{"compound": "cubic PtAs2(100) on a cubic BaZrO3(100) substrate", "method": "r²SCAN+rVV10 with HSE06 band edges", "valence-band offset (PtAs2 minus BaZrO3) [eV]": 2.74, "conduction-band offset (PtAs2 minus BaZrO3) [eV]": -1.29}
{"compound": "RbCe2S4", "space_group": "Pnma", "method": "r²SCAN+rVV10", "occupied S 3p band center relative to the Fermi level [eV]": -2.35}
{"compound": "NaCa3OsO6", "space_group": "R-3c", "method": "r²SCAN", "principal component of the electric field gradient at the osmium site [×10²¹ V/m²]": 2.11, "Os quadrupolar asymmetry parameter η_Q": 0.00, "unsigned quadrupole coupling constant (QCC) of Os [MHz]": 43.9, "highest nuclear quadrupole resonance frequency of osmium [MHz]": 22.0}
{"compound": "Ba2DySbO6", "space_group": "Fm-3m", "system": "La on Ba's site, in the growth that favours it most", "method": "r²SCAN with HSE06 band edges", "remark": "further charges may be stable", "formation energy E_f of the defect with charge +1 for a Fermi level at the top of the valence band [eV]": -2.31}